Compound  Symmetry  Case  Theory  Calculated band gap [eV]
rhombohedral BN4SbSi  #146  -  DD-RSH-CAM  5.22
Ag2HgGeS2TeSe  P1  on the lattice of Ag2HgSnS2TeSe  HSE  0.67